Q: What does DFT-r2SCAN give for HfWO4 [P21/c]?
A: The E_form is -2.91 eV atom⁻¹.